Simulation summary

| compound | space group | system | functional | volume [Å³/atom] |
|---|---|---|---|---|
| Ta5Mo | Cmmm | at 12 GPa | MACE-MPA-0 (machine-learned potential) | 17.0 |